H interstitial in amorphous InGaZnO$_4$ (cooling rate 270 K/ps), charge -1, H bonded to an O whose In neighbours lie at 2.09 and 2.15 Å, next O at 1.6 Å from the H | r²SCAN (remark: a learned potential made the glass; this method's wavenumbers just missed their lab check) | harmonic O-H stretching frequency 2842 cm^-1 | R_O-H 1.008 Å | q$_{Bader}$(H) 0.62 e